At the PBEsol+DMFT level, CaPdO₃ (space group R3̄) shows a maximum long-time d-shell magnetic moment in the paramagnetic phase of 0.000 μB and an instantaneous d-shell moment (maximum over sites) of 1.110 μB. At the N12 level, ordered PbS₀.₂Se₀.₆Te₀.₂ (space group R3m) (remark: doubtful) shows a mh* (harmonic average over directions) of 0.146 mₑ. According to rMS-RPBEl, Ag₃NbSe₄ (space group P4̄3m) has an effective mass of electrons of 1.25 mₑ. At the SG4 level, B2 PdAl (space group Pm-3m) (-1.2% biaxial strain in the (001) plane) (remark: doubtful: the k-mesh, or the interpolation on it, may be too coarse) shows a strain-induced change in total energy of 0.705 meV/atom and an average in-plane stress (tensile positive) of -1.232 GPa. At the LAK level, CdZn₂SeTe₂ (space group P2) (remark: doubtful) shows a mh* (harmonic average over directions) of 0.353 mₑ. At the PET-MAD-S 1.6 (machine-learned potential) level, Hg₇Se₅Te₂ (space group R3̄m) shows a lowest zone-center optical phonon frequency (negative if imaginary) of -77.84 cm⁻¹. At the r²SCAN level, CrB-type nickel monoboride shows a near-Fermi-level density of states (DOS, window half-width ≈ 0.2 eV) of 0.267 states/eV per atom, a mean Fermi velocity ⟨vF⟩ of 5.078 10⁵ m/s, a free-carrier plasma energy averaged over all directions of 5.077 eV and a direction-averaged ρλ of 10.96 10⁻¹⁶ Ω m². At the r2SCAN+rVV10 level, BaO (barium monoxide) (space group P6₃mc) (constrained to the PbO lattice) shows an avg. NN distance rNN of 2.359 Å and an average Ba-site bond length (4 nearest neighbors) of 2.420 Å.